GaAs/AlAs interface on a (001) GaAs0.8125P0.1875 substrate; HSE06 + spin-orbit coupling; conduction band step from GaAs to AlAs -0.0341 eV; valence band step from AlAs to GaAs 0.596 eV; calculated band gap of GaAs 1.35 eV; calculated band gap of AlAs 1.91 eV; vs experimental value: the interface of AlAs with GaAs: valence band offset = 550 meV (GaAs's edge is the higher, approximate value); the interface of GaAs with AlAs: conduction band offset = 0.29 eV (AlAs's edge is the higher, 300 K)
SiGe (Ge content 21.875%)/SiGe (Ge content 81.25%) interface on a (001) Si0.78125Ge0.21875 substrate; HSE06 + spin-orbit coupling; conduction band step from Si0.78125Ge0.21875 to Si0.1875Ge0.8125 0.259 eV; valence band step from Si0.1875Ge0.8125 to Si0.78125Ge0.21875 -0.619 eV; calculated band gap of Si0.78125Ge0.21875 1.04 eV; calculated band gap of Si0.1875Ge0.8125 0.678 eV
AlPSb (Sb content 31.25%)/AlAs0.25P0.4375Sb0.3125 interface on a (001) GaAs substrate; HSE06 + spin-orbit coupling; conduction band step from AlP0.6875Sb0.3125 to AlAs0.25P0.4375Sb0.3125 0.0408 eV; valence band step from AlAs0.25P0.4375Sb0.3125 to AlP0.6875Sb0.3125 -0.0948 eV; calculated band gap of AlP0.6875Sb0.3125 1.42 eV; calculated band gap of AlAs0.25P0.4375Sb0.3125 1.37 eV
ZnCdTe (Zn content 18.75%)/CdTe interface on a (001) Zn0.125Cd0.875Te substrate; HSE06 + spin-orbit coupling; conduction band step from Zn0.1875Cd0.8125Te to CdTe -0.0547 eV; valence band step from CdTe to Zn0.1875Cd0.8125Te -0.0125 eV; calculated band gap of Zn0.1875Cd0.8125Te 1.33 eV; calculated band gap of CdTe 1.26 eV
PbTiO3/K0.5Na0.5NbO3 interface on a (001) KSbO3 substrate; a dielectric-dependent hybrid + spin-orbit coupling (remark: this method failed a lab check: barrier for electrons); conduction band step from PbTiO3 to K0.5Na0.5NbO3 -0.419 eV
GaAs/Al0.125Ga0.875As0.5625P0.4375 interface on a (001) GaAs substrate; HSE06 + spin-orbit coupling; conduction band step from GaAs to Al0.125Ga0.875As0.5625P0.4375 0.276 eV; valence band step from Al0.125Ga0.875As0.5625P0.4375 to GaAs 0.199 eV; calculated band gap of GaAs 1.30 eV; calculated band gap of Al0.125Ga0.875As0.5625P0.4375 1.78 eV
ZnCdSe (Zn content 31.25%)/Cd0.4375Mg0.5625S0.25Se0.75 interface on a (001) InP substrate; HSE06 + spin-orbit coupling; conduction band step from Zn0.3125Cd0.6875Se to Cd0.4375Mg0.5625S0.25Se0.75 0.471 eV; valence band step from Cd0.4375Mg0.5625S0.25Se0.75 to Zn0.3125Cd0.6875Se 0.535 eV; calculated band gap of Zn0.3125Cd0.6875Se 1.56 eV; calculated band gap of Cd0.4375Mg0.5625S0.25Se0.75 2.56 eV
CdSe/GaSb on GaSb(110); HSE06 + spin-orbit coupling (remark: this method failed a lab check: barrier for electrons); conduction band step from CdSe to GaSb 0.678 eV